DFT results

| crystal | space group | system | functional | remark | result |
|---|---|---|---|---|---|
| adlayer of atomic O on Si-terminated MnP-type RhSi(011) (axes b < a < c) | - | A = 1.58 nm² | r2SCAN+rVV10//rev-vdW-DF2 | not checked against measurements | mean energy of formation per adsorbate from O2(g) at 0.6 per nm² -2.30 eV |
| interstitial Cl in amorphous InGaZnO4 (cooled at 270 K/ps) | - | at a site where it rests at charge -1 as a chloride ion, with Cl bonded to Zn at 2.36 Å, In at 2.70 Å, Fermi level at the conduction band minimum, against ½Cl2 | HSE06 | a learned potential made the glass; not checked against measurements; one site in one model; includes a lasting rearrangement of the glass | defect formation energy, q = -1 -0.75 eV |
| pristine p(2×2)-reconstructed Si(100) with buckled dimers | - | O atom (bonded to C) of intact adsorbed CO2, coverage = 0.85/nm2 | r2SCAN ΔSCF on r2SCAN+rVV10 geometries | not checked against measurements; less sure, as electrons probably drifted into a level that the hole pulls down | O 1s binding energy minus that of O bonded to C in gaseous CO2 -5.32 eV; screening contribution to the O 1s binding energy shift with respect to O bound to C in gaseous CO2 -3.35 eV |
| monoclinic HfO2 | P21/c | C on O's site next to interstitial H, charge +3, at a 3-fold site of O, C1 symmetry, local vibrational mode: the highest of 5, mainly a stretch of C-H | RPBE at r2SCAN's lattice | - | harmonic vibrational frequency 3103 1/cm |
| polar orthorhombic (Pca21) Hf0.5Zr0.5O2 with Ba on 6.25% of the cation sites and Ta on 12.5% of the cation sites | - | stress-free, one quasi-random Hf13Zr13Ta4Ba2O64 cell, single domain, axis 1 the long one and 3 along the polarization as counted from fluorite | HSE06 | not checked against measurements | C11 228 GPa; C22 339 GPa; C33 311 GPa; C23 98 GPa; C13 46 GPa; C12 83 GPa |
| rupture of the Si(OH)-Si backbond by HF2⁻ in an aqueous medium at a dimer of Si(100) modeled as a Si9 cage with H termination | - | with 3 extra explicit water molecules and 1 M etchant, via an associative route | PBE0-D3(BJ)/SMD//B3LYP-D4 | this method missed its lab check | Gibbs free energy of the reactant complex relative to the separated reactants at 25 °C 20.8 kJ mol⁻¹; G_rel of the 1st TS (Si–F formation with 2-fold H transfer, 25 °C, separated reactants as reference) 53.9 kJ mol⁻¹; Gibbs free energy at 25 °C of adduct intermediate Int1 referenced to the infinitely separated reactants 38.3 kJ mol⁻¹; ΔG(TS2, Si–Si cleavage) vs. separated reactants at 25 °C 62.8 kJ mol⁻¹; ΔG of the second intermediate vs. separated reactants (bond broken, new group bound to the center, 25 °C) 56.4 kJ mol⁻¹; free energy of the third transition state (3 hydrogen transfers) relative to the isolated reactants at 25 °C 57.6 kJ mol⁻¹ |
| O vacancy near the interface of monoclinic HfO2(001) on amorphous SiO2 | - | 1.5 Å into the monoclinic HfO2 from interface 1, total charge 0, reaction: the O vacancy + H2 → 2 H on its cations | HSE06 + transition-state theory with a kT/h prefactor | one path at one site in one model; the H2 is bound to the site; not checked against measurements | decadic logarithm of the ZPVE-corrected rate constant of the reverse reaction in s⁻¹ at 125 °C -5.0; decadic logarithm of the ZPVE-corrected rate constant of the reverse reaction in s⁻¹ at 400 °C 2.5 |
| amorphous In-Ga-Zn oxide (In:Ga:Zn = 2:1:1) | - | In atom (bonded to 5 O; 3.81 Å from the defect) at an O vacancy holding two H (charge 0; as two H on metals; the missing O was bonded to 2 In and 2 Zn; nearest metals Zn at 2.0 Å, In at 2.1 Å, In at 2.2 Å, Zn at 2.5 Å and Zn at 3.4 Å) | LAK on r2SCAN geometries | such values missed their lab check, which had only other elements; a learned potential made the glass; the sign means little, as η is near 1 | C_Q(¹¹⁵In) 181 MHz |
| gas-phase reaction Y(iBu)3 → Y(iBu)2 + iBu | - | - | ωB97M(2)//PBE0-D3(BJ) | not checked against measurements | DH_298 (bond dissociation enthalpy) 291.9 kJ mol⁻¹ |
| cubic C | #227 | point defect Al_C, charge +1, spin 1, about C3v symmetry, nucleus: C with 4 C at 1.49 to 1.56 Å, 1.49 Å from the atom with the most spin, mean of 3 alike | r2SCAN on HSE06 geometries | probably depends on the cell's size | Voronoi atomic spin population ρ 0.011 electrons |
| amorphous HfO2 on an amorphous In3GaZn2O8 substrate | - | Zn atom (bonded to 3 O at 1.98 to 2.13 Å and 1 Ga at 2.48 Å; 3.0 Å from the defect's centre; 1.3 Å into the amorphous In3GaZn2O8 from the interface) at an O vacancy with added H (charge +1; 0.4 Å into the amorphous HfO2 from the interface) in a stack | r2SCAN ΔSCF on HSE06 geometries | atoms' shifts narrowly missed their lab check; one small model of the interface; atoms move off their sites; the passivant doesn't stay bonded at the defect | Zn 2p CLS vs. the same atom with the defect absent 0.43 eV |
| free-standing (111) slab of monoclinic (P21/c) ZrO2 with 2 cation layers | - | after in-plane lattice relaxation, areas referred to the as-cut slab, bare surfaces | r2SCAN+rVV10 | not checked against measurements; the film left that phase as it relaxed, and what it became depends on the search | average cation Bader charge in cation layer 1 from the surface (averaged over both surfaces) 2.68 e |
| reaction Cu(hfac)(vtms)* → Cu(vtms)* + hfac* on Al-terminated θ-CuAl2(001) precovered with 5.5 CH3 per nm² | - | 1.83 nm² cell, hfac: hexafluoroacetylacetonate, vtms: vinyltrimethylsilane, SiC5H12 | r2SCAN+rVV10//rev-vdW-DF2 | the same calculation in rev-vdW-DF2 missed its lab check on clean surfaces' barriers; the surface itself rearranges; the layer rearranges into a higher form than its reference, and a lower one may exist; it may split as it lands | E_a from the adsorbed reactant 0.19 eV |
| amorphous In-Ga-O with In:Ga = 1:5 | - | O atom (bonded to 1 In and 2 Ga at 1.84 to 2.39 Å), quenched structure 2, no defects | HSE06 on r2SCAN geometries | such values missed their lab check; a learned potential made the glass | ¹⁷O C_Q 5.91 MHz |
| m-ZrO2 (space group P21/c) with substitutional Gd at 6.25% and Ga at 6.25% of cation sites plus charge-compensating vacancies at 3.12% of O sites | - | σ = 0, single SQS configuration, Zr28Gd2Ga2O62 | r2SCAN+rVV10 | not checked against measurements | energy relative to the polar o-phase (Pca2_1) -17.1 meV per formula unit |
| α-cristobalite SiO2(101) with 4.9 single silanols per nm² | - | band of the bend of OH bonded to Si (mixed with the bend of OH bonded to Hf and Si; Si-O stretch of OH bonded to Si; the 2nd highest in wavenumber of 3 such; one mode per cell) at the reacting site after the step O-H* + Hf(OMe)4 → O-Hf(OMe)3* + MeOH, 1.6 nm² cell | PBEsol | such values missed their lab check in r2SCAN+rVV10; the product may have lower forms | harmonic frequency 996 1/cm |
| wurtzite AlN with B on 4.17% of the cation sites and La on 4.17% of the cation sites | - | stress-free, one quasi-random Al44B2La2N48 cell, single domain | PBEsol | not checked against measurements | e33 1.64 C/m2; e31 -0.61 C/m2; e15 -0.44 C/m2; effective thin-film piezoelectric coefficient e31,f -1.14 C/m2 |
| gas-phase ion-pair formation e⁻ + GaMe(OiPr) → GaMe⁺ + OiPr⁻ + e⁻ | - | - | CCSD(T)//ωB97X-D3(BJ) | not checked against measurements | E_th (thermochemical, 0 K) 8.48 eV |
| the reaction H2O* + I* → HI* + OH* on Ni/Si-terminated NiSi(111) | - | - | harmonic transition-state theory on optB88-vdW//rev-vdW-DF2 | the same calculation in rev-vdW-DF2 missed its lab check on barriers | log10(k_f/s⁻¹) at 200 °C, per site at unit coverages 8.0; log10(k_f/s⁻¹) at 300 °C, per site at unit coverages 8.8; log10(k_f/s⁻¹) at 400 °C, per site at unit coverages 9.3; log10 of the backward rate constant in site⁻¹ s⁻¹ at 300 °C and unit coverages 10.5 |
| single gas-phase pair of neutral H and Zr atoms | - | lowest electronic state found, relative to the separated-atom limit | scalar-relativistic LDA | not checked against measurements | E_int at R = 0.05 Å 7663.2 eV; E_int at R = 0.07 Å 4799.8 eV; E_int at R = 0.1 Å 2815.1 eV; E_int at R = 0.125 Å 1957.9 eV; E_int at R = 0.15 Å 1422.4 eV; E_int at R = 0.2 Å 824.6 eV |
| Si adatom on Ni/Si-terminated fluorite NiSi2(110) | - | ideal, unreconstructed surface | RPBE + transition-state theory with r2SCAN vibrations | the same calculation in r2SCAN missed its lab check on pure metals' adatoms; this ideal face wouldn't be stable in equilibrium | log10 of the [-110]-direction defect diffusion coefficient in cm²/s at 300 °C -7.9 |
| gaseous Pb(NEtMe)2 | - | - | PBE0-D3(BJ) | - | dipole moment 0.73 D; energy of the highest occupied molecular orbital -5.46 eV; theoretical E_LUMO − E_HOMO 3.93 eV; zero point energy 574.8 kJ mol⁻¹; S° at T = 298 K 486 J/(mol K); harmonic IR peak position of the most intense band 2961 1/cm |
| a-MoO3 with 4.1 OH/nm² (Mo native oxide model) | - | HfCl4 adsorbed on a full inhibitor layer of 3-hexyne (bound by hexyne + H* → C6H11*; 2.7 per nm²), supercell area of 1.46 nm² | transition-state theory on optB88-vdW//r2SCAN+rVV10 | not checked against measurements; one patch of a glass that a learned potential made; with estimated vibrations | molecular desorption activation energy from the local Arrhenius slope at 250 °C 1.04 eV; log10 of the molecular desorption rate constant in s⁻¹ at 150 °C 5.4; log10 of the molecular desorption rate constant in s⁻¹ at 250 °C 7.8; log10 of the molecular desorption rate constant in s⁻¹ at 350 °C 9.4 |
| gas-phase negative ion formation via e⁻ + HfOI2 → HfI2 + O⁻ | - | - | ωB97M-V//ωB97X-D3(BJ) | not checked against measurements; spin-contaminated | E_th (thermochemical, 0 K) 5.85 eV |